Simulation summary

[LAK] Sr₂WTeO₈ [I-4]: conduction-band effective mass = 0.96 mₑ